First-principles data

NF$_{3}$ on clean Pd(111), molecular adsorption, coverage 0.95 nm⁻²; rev-vdW-DF2 (remark: at best metastable, as a reacted form is lower in r2SCAN+rVV10); shortest bond length between an N atom of the adsorbate and an Pd atom of the surface 2.26 Å